DFT results

In the lab, Ta2O5 (phase not stated) shows an electron affinity of 3.3 eV. At the HSE06@PBE level, the (010) surface of Ta2O5 (Pmmn) (6.5 Å film) shows an electron affinity of 3.04 eV.